At the ωB97M-V without VV10//ωB97X-D3(BJ) level, gaseous HfF(OH)2 (name: fluorodihydroxohafnium) shows a dipole moment of 2.79 D. At the PBE0-D3(BJ) level, gaseous TiCl4 shows an electric dipole moment of 0.00 D, a HOMO energy of -9.63 eV, a calculated frontier orbital energy gap of 5.93 eV, a zero-point energy of 15.2 kJ mol⁻¹ and an entropy S°(T) at T = 298 K of 351 J/(mol K).